DFT results

| formula | case | theory | remark | result |
|---|---|---|---|---|
| α-cristobalite SiO2(101) with a single-silanol density of 4.9 nm⁻² | band of the bend of OH bonded to Si (mixed with the Si-O stretch of OH bonded to Si; motion of the slab's own bonds; the 3rd highest in wavenumber of 3 such; one mode per cell) at the reacting site before the step Mg-O-H* + HfCl4 → Mg-O-HfCl3* + HCl (earlier: MgCp2 binds at O-H and loses Cp as CpH, then H2O replaces the grafted group's Cp with OH, releasing CpH), lateral cell size 1.6 nm² | r2SCAN+rVV10 | not checked against measurements; other bonds also changed, which the equation doesn't show | infrared intensity I_⊥ (per cell, field perpendicular to the surface plane) 0.0 km/mol |
| β-Si3N4(0001) functionalized with NH2 at 6.0/nm² and NH at 6.0/nm² | band of the antisymmetric Si-N stretch of NH bonded to two Si (one mode per cell) at the reacting site before the step Ru(dmbd)(CO)3 → Ru(dmbd)(CO)2* + CO (dmbd = 2,3-dimethylbutadiene), lateral cell size 1.5 nm² | PBEsol | not checked against measurements; less sure, as it couples to atoms that were held | infrared intensity I_⊥ (per cell, field perpendicular to the surface plane) 3.1 km/mol |
| p(2×2) buckled-dimer reconstruction of clean Si(100) | band of the umbrella of CH3 bonded to Si (3 modes per cell) at the reacting site after the step SiMe3(NMe2) → SiMe3* + NMe2*, lateral cell size 1.2 nm² | rev-vdW-DF2 | not checked against measurements; the product may have lower forms | infrared intensity I_⊥ (per cell, field perpendicular to the surface plane) 5.5 km/mol |
| bare Ru(0001) surface | band of the Al-C stretch of CH3 bonded to Al (one mode per cell) at the reacting site after the step AlMe2(OiPr) → AlMe(OiPr)* + Me*, lateral cell size 1.0 nm² | PBEsol | not checked against measurements; the product may have lower forms | infrared intensity I_⊥ (per cell, field perpendicular to the surface plane) 4.7 km/mol |
| hydroxylated α-Al2O3(0001) (15.3 bridging OH/nm²) | band of the Mo-F stretch of F bonded to Mo (mixed with the Al-O stretch of OH bonded to two Al; one mode per cell) at the reacting site before the step O-H* + (O)2MoF4* → (O)3MoF3* + HF (earlier: MoF6 binds at O-H and loses F as HF, then the grafted group loses F as HF to another O-H), lateral cell size 1.4 nm² | PBEsol | not checked against measurements; less sure, as it couples to atoms that were held; rough, from few k-points | infrared intensity per cell, sum of the two in-plane polarizations 340 km/mol |
| a-InGaZnO4 surface at a coverage of 6.9 OH/nm² | band of the bend of OH bonded to Ga and Hf (the higher in wavenumber of 2 such; one mode per cell) at the reacting site after the step O-H* + HfCl4 → O-HfCl3* + HCl, lateral cell size 1.2 nm² | PBEsol | not checked against measurements; one small patch, and a learned potential made the glass; the product may have lower forms | infrared intensity I_⊥ (per cell, field perpendicular to the surface plane) 94 km/mol |